Computed values

1. O at the Σ3 symmetric tilt boundary with (111) boundary plane and [1-10] tilt axis in fcc Rh, substituting for Rh 1.9 Å from the boundary plane, one solute atom per 0.75 nm²: r²SCAN (remark: this method missed its lab check; the solute relaxes over 1 Å off that site) segregation energy relative to an interstitial site in bulk Rh (negative = favorable segregation) 0.22 eV